{"compound": "bare Co(0001)", "system": "surface Co atom (bonded to 9 Co, and to C and Al of the adsorbate; 0.1 Å above the adsorbate-free surface's top heavy atom) beside intact adsorbed AlEt3, coverage 1.19 per nm²", "method": "RPBE ΔSCF on r²SCAN+rVV10 geometries", "remark": "its lab check passed, but had no case like this; partly dissociated, with a bond stretched by over 18%; its calibration, in a metal, may not carry over; at best metastable, as a reacted form is lower; about the mean of a spin-split line", "Co 2p3/2 core-level binding energy relative to EF (calibrated against one experimental peak) [eV]": 778.29}
{"compound": "InGaZnO₄ (amorphous)", "system": "O atom (neighbours Ga at 1.91 Å (which has 4 O), In at 2.13 Å (3 O), In at 2.20 Å (5 O); 2.96 Å from the defect) at an O vacancy holding one H (charge 0; as H on metal; the missing O was bonded to 3 In and 1 Zn; nearest metals Zn at 1.8 Å, In at 2.2 Å, In at 2.4 Å, In at 2.4 Å and Ga at 3.7 Å)", "method": "LAK on r²SCAN geometries", "remark": "a learned potential made the glass; it may ionize in a larger cell; this form is never the stable one in HSE06", "s-orbital spin population in the atom's PAW sphere [electrons]": 0.006, "on-site p spin magnetisation within the PAW radius [electrons]": 0.074}
{"compound": "amorphous In-Ga-Zn oxide (In:Ga:Zn = 2:3:1)", "system": "11 non-hydroxyl O atoms (those within 4 Å of the defect) at interstitial H (charge -1; as a hydroxyl; nearest metals Ga at 2.3 Å, Zn at 2.5 Å, In at 2.6 Å, Ga at 3.1 Å and In at 3.1 Å)", "method": "r²SCAN", "remark": "not checked against measurements; a learned potential made the glass; metals trap two of the electrons, and in HSE06 such forms are almost never as stable as charge +1; includes a lasting rearrangement of the glass; without the cell's charged background, about 0.2 eV higher per unit of positive charge", "average O 1s XPS binding-energy shift (initial-state approximation, referenced to the same atoms without the defect) [eV]": -0.26}
{"compound": "diffusion of the interstitial C along the (101)[010] symmetric tilt grain boundary in θ-CuAl2", "method": "RPBE", "remark": "not checked against measurements; a lower structure of the clean boundary exists", "activation energy for migration along [010] [eV]": 1.85, "activation energy for migration along [1̄01] [eV]": 1.85, "excess migration barrier over bulk for the easiest direction [eV]": 1.08, "migration barrier in the easiest direction minus the bulk's, plus the segregation energy [eV]": 0.46}
{"compound": "amorphous silicon oxycarbide with 9% C and no H (modelled as Si42C10O64)", "system": "reaction Si-C + HCl → Si-Cl + H-C of one molecule with one Si-C bond, at one 1.88 Å bond picked for a low product, with the attacked Si bonded to 3 O and 1 C, and the leaving C to 4 Si at angles of 108°, 110° and 128° to the bond", "method": "r²SCAN+rVV10", "remark": "not checked against measurements; the glass is a bond-switching model", "reactant complex energy with respect to the isolated molecule and the empty glass [eV]": -0.42}
{"compound": "the reaction Zr(MeCp)2(CH3)* → Zr(MeCp)2* + CH3* on Al-terminated D023-ZrAl3(110)", "method": "optB88-vdW//rev-vdW-DF2", "remark": "this method puts whole depositions too far uphill", "surface reaction energy ΔE, each adsorbate in its own cell [eV]": 0.02}
{"compound": "near-interface Zn_Hf in an a-HfO₂/a-InGa₃Zn₂O₈ stack", "system": "1.7 Å from interface 1 in a-HfO₂, coordinated by 6 O", "method": "HISS", "remark": "one site in one model; involves a charge at which the stack's own anions bond to each other; not converged with the cell's size; the same calculation in HSE06 missed its lab check", "defect level (0/-2) above EV of a-InGa₃Zn₂O₈ [eV]": 2.65}
{"compound": "rhombohedral Bi2Se3", "space_group": "R-3m", "system": "interstitial Na, with the pure elements as reservoirs", "method": "rev-vdW-DF2 with HSE06 band edges", "remark": "a lower state may be missing; not checked against measurements", "formation energy (EF = Eg/2) [eV]": -1.42, "ground-state defect charge for EF − EV = Eg/2 [e]": 1}
{"compound": "amorphous phase of Ta₂O₅", "system": "reaction Ta-O + H2S → Ta-SH + H-O of one molecule with one Ta-O bond, at one 2.01 Å Ta–O bond chosen for a low-energy transition state, attacked Ta bonded to 5 O, leaving O bonded to 3 Ta at 100° and 141° to that bond, before the molecule arrives", "method": "r²SCAN+rVV10", "remark": "a learned potential made the glass", "net atomic charge on the attacked Ta (Bader) [e]": 2.91, "q_Bader(leaving O) [e]": -1.26}
{"compound": "vacant Ga site near the interface of pseudomorphic Al₀.₅Ga₀.₅N on GaN(0001)", "system": "interface 2: N-polar GaN(0001̄) against Al₀.₅Ga₀.₅N, site 4.2 Å into GaN with 4 N neighbours", "method": "r²SCAN", "remark": "one site in one model; the defect moves or rebonds away from this site; a broken-symmetry spin state; the same calculation in HSE06 missed its lab check", "U_eff (q = +2) [eV]": -0.39, "U_eff (q = +1) [eV]": 0.11}
{"compound": "GaP(110) clean surface", "system": "neutral Al atom on Ga's site, in-plane supercell area 1.25 nm²", "method": "r²SCAN+rVV10", "average Al–host bond length in the topmost atomic layer [angstrom]": 2.32, "mean Al–host bond length d_avg at a site in the second atomic layer [angstrom]": 2.37, "mean Al–host bond distance with Al in the 3rd atomic layer [angstrom]": 2.36, "average aluminum–host bond distance in the fourth atomic layer [angstrom]": 2.36, "average Al–host bond length for Al in the sixth atomic layer [angstrom]": 2.36}
{"compound": "monoclinic HfO₂", "system": "Pd_Hf center, charge -1, spin 1/2, about C1 symmetry, nucleus: O with 3 Hf at 2.07 to 2.18 Å and 1 Pd at 2.24 Å, 2.24 Å from the atom with the most spin", "method": "HSE06", "spin-up minus spin-down p occupation in the atom's PAW sphere [electrons]": 0.081}
{"compound": "gas-phase reaction between SiHCl₃ and GeH₂ yielding the insertion product GeH₂ClSiHCl₂", "method": "transition-state theory with Eckart tunneling on PBE0-D3(BJ)//ωB97X-D3(BJ)", "remark": "the same calculation in ωB97M-V missed its lab check on rates; may be far slower at low pressure", "log10 of the high-pressure-limit rate constant (cm³ molecule⁻¹ s⁻¹) at 100 °C": -13.2, "log10 of the high-pressure-limit rate constant (cm³ molecule⁻¹ s⁻¹) at 200 °C": -13.3, "log10 of the high-pressure-limit rate constant (cm³ molecule⁻¹ s⁻¹) at 300 °C": -13.4, "log10 of the high-pressure-limit rate constant (cm³ molecule⁻¹ s⁻¹) at 400 °C": -13.4}
{"compound": "amorphous Ga-Zn oxide (Ga:Zn = 1:2)", "system": "H atom (neighbours Ga at 1.54 Å (which has 3 O); nearest O at 2.68 and 2.71 Å) at an O vacancy holding one H (charge -1; as H on metal; the missing O was bonded to 1 Ga and 3 Zn; nearest metals Zn at 1.8 Å, Zn at 1.9 Å, Zn at 1.9 Å, Ga at 2.3 Å and Zn at 3.2 Å)", "method": "LAK on r²SCAN geometries", "remark": "such values missed their lab check, which had only other elements; a learned potential made the glass; metals trap two of the electrons, and in HSE06 such forms are almost never as stable as charge +1", "²H QCC (C_Q) [MHz]": 0.083, "electric field gradient asymmetry parameter": 0.04}
{"compound": "Si_C near the 4H-SiC(11̄00)/SiO₂ interface", "system": "at a depth of 2.1 Å in the 4H-SiC from interface 2, site bound to 4 Si", "method": "TASK", "remark": "one site in one model; includes a wider rearrangement of the stack; its rebonding leaves an atom further out short of a bond; not converged with the cell's size; its depth differs with its charge; the same calculation in HSE06 missed its lab check", "U_eff (q = +3) [eV]": -0.21}
{"compound": "GaN", "system": "Vac_N-Cd_Ga associate, charge +1, spin 1/2, about Cs symmetry, nucleus: Ga with 3 N at 1.89 to 1.90 Å, 3.18 Å from the atom with the most spin, mean of 2 alike", "method": "DD-PBE0 on HSE06 geometries", "remark": "this charge is never the stable one; the isotropic part lacks core polarization", "A_iso(⁶⁹Ga) [MHz]": 55.1, "⁶⁹Ga anisotropic hyperfine parameter b (A∥ = a + 2b) [MHz]": 28.0}